Calculations on PtNiSi2 in No. 31 with LDA yield a lattice parameter a of 3.486 Å, a lattice parameter b of 5.318 Å, a c lattice constant of 5.724 Å, a mass density of 9.700 g/cc, a nearest-neighbor distance averaged over all atoms of 2.332 Å and a shortest interatomic distance d_min of 2.329 Å.
With PBE, we obtain for a B-for-Al substitution (BAl) (site 3 of 3) in CoAg2Al3 in No. 156 (substitution level 1/12) a lattice parameter a of 2.874 Å, a c lattice constant of 12.82 Å, an average bond length at the dopant site (3 nearest neighbors) of 1.913 Å and a lattice volume change on a per-atom basis of -0.930 %.
With PBE+D3(BJ), we obtain for MoSeTe in No. 164 a lattice parameter a of 3.386 Å, a c lattice constant of 13.22 Å, a mass density of 7.651 g/cc, a nearest-neighbor distance averaged over all atoms of 2.597 Å and an average interlayer spacing of 6.612 Å.
With PBE, we obtain for a Mo-for-Ta substitution (MoTa) in TaP in No. 187 (-1.2% biaxial strain in the (0001) plane, 1/18 doping) a lattice parameter a of 3.281 Å, a c lattice constant of 3.352 Å, an average bond length at the dopant site (6 nearest neighbors) of 2.506 Å and a lattice volume change on a per-atom basis of -0.441 %.
Calculations on a Bi-for-Si substitution (BiSi) (site 2 of 4) in ordered Ge0.2Si0.8C in No. 156 (substitution level 1/16) with PBE yield a lattice parameter a of 3.162 Å, a c lattice constant of 12.94 Å, an average bond length at the dopant site (4 nearest neighbors) of 2.187 Å and a lattice volume change on a per-atom basis of 3.393 %.
Calculations on ordered Mg0.75Zn0.25O in No. 166 with PBEsol yield a lattice parameter a of 2.992 Å, a c lattice constant of 29.23 Å, a mass density of 4.447 g/cc, a nearest-neighbor distance averaged over all atoms of 2.107 Å and a shortest interatomic distance d_min of 2.097 Å.
With r2SCAN, we obtain for a Si-for-Bi substitution (SiBi) in BiTaN2S in No. 187 (substitution level 1/6) a lattice parameter a of 3.560 Å, a c lattice constant of 13.99 Å, an average bond length at the dopant site (3 nearest neighbors) of 1.729 Å and a lattice volume change on a per-atom basis of -1.728 %.
When VF3 (R-3c) is measured, a = 5.17, c = 13.4 Å (VF3 type). Calculations on VF3 in No. 167 with PBE yield a lattice parameter a of 5.264 Å and a c lattice constant of 13.56 Å.
With PBEsol, we obtain for a Zn-for-Ga substitution (ZnGa) in InGa2As2Sb in No. 8 (-1% biaxial strain in the (001) plane (indexed on the ordered cell), 1 in 10) a lattice parameter a of 7.281 Å, a lattice parameter b of 12.54 Å, a c lattice constant of 4.149 Å, an average bond length at the dopant site (4 nearest neighbors) of 2.482 Å and a lattice volume change on a per-atom basis of -0.533 %.
Calculations on Cl substituting for Te in Pb3S2Te in P-3m1 (1 in 4) with r2SCAN yield a lattice parameter a of 4.327 Å, a c lattice constant of 10.71 Å, an average bond length at the dopant site (6 nearest neighbors) of 3.225 Å and a lattice volume change on a per-atom basis of -0.821 %.
Calculations on Sb substituting for Mg in MgTe in I4/mmm (under +1.5% of biaxial strain in the (001) plane, 6.25% Sb) with PBEsol yield a lattice parameter a of 4.239 Å, a c lattice constant of 5.895 Å, an average bond length at the dopant site (6 nearest neighbors) of 3.019 Å and a lattice volume change on a per-atom basis of 0.565 %.
Calculations on ordered Hf0.5Zr0.5N in No. 187 with PBE yield a lattice parameter a of 3.170 Å and a c lattice constant of 16.42 Å.
Calculations on a B-for-Si substitution (BSi) in α-quartz SiO2 (substitution level 1/9) with PBE yield a lattice parameter a of 4.986 Å, a c lattice constant of 5.445 Å, an average bond length at the dopant site (4 nearest neighbors) of 1.471 Å and a lattice volume change on a per-atom basis of -3.196 %.
Calculations on LiSr4Mg in No. 97 with PBEsol yield a lattice parameter a of 8.598 Å and a c lattice constant of 6.921 Å.
Calculations on a film with its surfaces parallel to the (010) planes of TiAl2 (thickness: approx. 12 Å) with PBE yield a lattice parameter a of 3.933 Å, a lattice parameter b of 4.006 Å, a nearest-neighbor distance averaged over all atoms of 2.728 Å and a distance between the outermost atomic planes of 10.32 Å.
Calculations on K3SbTe4 in I-43m with PBEsol yield a lattice parameter a of 8.401 Å.
With r2SCAN, we obtain for B substituting for N in rock-salt InN in Fm-3m (1 in 16) a lattice parameter a of 4.688 Å, an average bond length at the dopant site (6 nearest neighbors) of 2.371 Å and a lattice volume change on a per-atom basis of 1.690 %.
When TaC (face-centred cubic, Fm-3m) is measured, the density is 14.3 g/cm³. Calculations on TaC in No. 216 with PBEsol yield a lattice parameter a of 4.795 Å, a mass density of 11.63 g/cc, a nearest-neighbor distance averaged over all atoms of 2.076 Å and a mean separation ⟨d⟩ between tantalum and its 4 closest neighbors of 2.076 Å.
Calculations on ordered Mg0.6Zn0.4O in No. 12 with PBEsol yield a lattice parameter a of 9.941 Å, a lattice parameter b of 2.998 Å and a c lattice constant of 7.328 Å.
Calculations on a Fe-for-Ni substitution (FeNi) in CoNiSi4 in No. 123 (substitution level 1/4) with PBE yield a lattice parameter a of 3.801 Å, a c lattice constant of 5.380 Å, an average bond length at the dopant site (8 nearest neighbors) of 2.309 Å and a lattice volume change on a per-atom basis of -0.280 %.
With r²SCAN+D3(BJ), we obtain for an As-for-Te substitution (AsTe) in ordered Hf0.5Zr0.5Se1.5Te0.5 in No. 156 (substitution level 1/4) a lattice parameter a of 3.788 Å, a c lattice constant of 12.60 Å, an average bond length at the dopant site (3 nearest neighbors) of 2.652 Å and a lattice volume change on a per-atom basis of -1.978 %.
Calculations on a Ge-for-Sb substitution (GeSb) (site 1 of 2) in ordered BiSbS0.5Te2.5 in No. 8 (substitution level 1/6) with PBE+D3(BJ) yield a lattice parameter a of 7.336 Å, a lattice parameter b of 4.217 Å, a c lattice constant of 19.82 Å, an average bond length at the dopant site (6 nearest neighbors) of 2.981 Å and a lattice volume change on a per-atom basis of -1.457 %.
Calculations on Ti2RuAl in No. 123 with PBEsol (remark: doubtful: differences from other cells or methods may come from unequal k-meshes, smearings or other settings) yield a lattice parameter a of 4.241 Å and a c lattice constant of 3.288 Å.
Calculations on WSiC2 in No. 186 with PBE yield a lattice parameter a of 3.107 Å, a c lattice constant of 11.28 Å, a mass density of 8.308 g/cc, a nearest-neighbor distance averaged over all atoms of 1.943 Å and a shortest interatomic distance d_min of 1.882 Å.